NaCaAg4 (F-43m); DFT (r2SCAN); bulk modulus B: 58 GPa
W2ReC3 (P63/mmc); DFT (r2SCAN); bulk modulus B: 412 GPa
TlGeTe2 (P2_1/c, no. 14); r2SCAN+rVV10; bulk modulus B: 17 GPa
MgBe2B2 (P-3m1, no. 164); r2SCAN+rVV10; bulk modulus B: 104 GPa